With r2SCAN, we obtain for the Y₅ZrN₆ (010) surface (C2/m) (outermost layer Y₂N₂, subsurface YZrN₂) a surface energy σ of 2.17 J m⁻².